Calculated properties

Eliashberg theory (on r²SCAN's linear response, with PBEsol's spin-orbit correction) predicts that Bi1 Nb9 (No. 123) (spin-orbit: if heavy) has a coherence length without defects in r2SCAN, with any correction for spin-orbit coupling of 32 nm, a spread of the superconducting gap over the Fermi surface in r2SCAN, with any correction for spin-orbit coupling of 39 % and a product of λ and the phonons' mean square energy in r2SCAN, with any correction for spin-orbit coupling of 270 meV².
Meep, on r²SCAN+rVV10 predicts that Se5 Ta1 (No. 63) has a wire-grid extinction ratio at 365 nm of 15.8 dB and a wire-grid transmittance at 365 nm of 72 %.
r2SCAN gives C1 Hf1 P1 Ta1 (No. 186) a density of 11.79 g/cm³, an energy above competing phases of 4 meV/atom, a cohesive energy of 7.41 eV/atom and a states at Fermi level of 0.14 per eV per atom.
linear response in LDA gives Pd3BH (R3c) a largest Stoner factor of 0.26.
r2SCAN predicts that N5 Zr6 (01-18) (No. 166) has a work function of 2.7 eV.
r2SCAN predicts that the (001) surface of Mo10Re3Al (P4/mmm) has a surface energy of 2.8 J/m².
r2SCAN gives Ba4Sn (P4/nbm) a formation energy of -0.4 eV per atom.
phonons alone in PBEsol, with the spins held in order, at 300 K predicts that O2 V1 (No. 102) has a phonon-limited resistivity at 300 K of 136.01 μΩ cm and a phonon-limited mean free path of electrons at 300 K of 1.6 nm.
r²SCAN+rVV10 predicts that As1 S1 Sb3 Se5 (No. 156) has a shear modulus of 16 GPa and a Young's modulus of 43 GPa.
r2SCAN predicts that Au2 Sn1 Th1 (No. 225) has a volume of 23 Å³ per atom.
r²SCAN+rVV10 gives Ga13 Te20 Tl1 (No. 146) a magnetic moment of 0.0 μB per atom.
Meep, on r²SCAN+rVV10 with the gap of HSE06 gives Al1 Br1 Te1 (No. 58) a wire-grid extinction ratio at 193 nm of 26.4 dB and a wire-grid transmittance at 193 nm of 28 %.
AMSET without the carriers' screening of phonons (r²SCAN's bands fitted to HSE06's, with spin-orbit coupling) gives W3MoTe2Se6 (R3m) (temperature: 600, bands: hse06, carriers: electrons, doping: 19) a rate at which polar phonons scatter electrons in the pure crystal at 600 K of 7.2 per ps and a Seebeck coefficient with 10¹⁹ electrons per cm³ at 600 K by AMSET of -425 μV/K.
r2SCAN gives Co1 Re1 Th1 (No. 74) a volume of 18 Å³ per atom.
r2SCAN predicts that the (001) surface of Re2OsIr (Pmm2) has a surface energy of 3.2 J/m².
Boltzmann equation in PET-MAD, on a structure that the potential relaxed and DFT didn't, with Hg's mass set to 112.4 gives HgCdS2 (I-42d) (temperature: 300, grain: 50, mass of: Hg, mass: 112.4) a share of the lattice thermal conductivity that is tunnelling between modes at 300 K by the Boltzmann equation in a learned potential, with one element's mass changed of 16.34 %, a share of the heat-carrying phonons' scattering that is by four-phonon collisions at 300 K by the Boltzmann equation in a learned potential, with one element's mass changed of 41.8 %, a free path beyond which half of the heat is carried at 300 K by the Boltzmann equation in a learned potential, with one element's mass changed of 6.7 nm, a lattice thermal conductivity along a at 300 K by the Boltzmann equation in a learned potential, with one element's mass changed of 0.97 W/(m K), a lattice thermal conductivity along b at 300 K by the Boltzmann equation in a learned potential, with one element's mass changed of 0.97 W/(m K) and a lattice thermal conductivity along c at 300 K by the Boltzmann equation in a learned potential, with one element's mass changed of 1.10 W/(m K).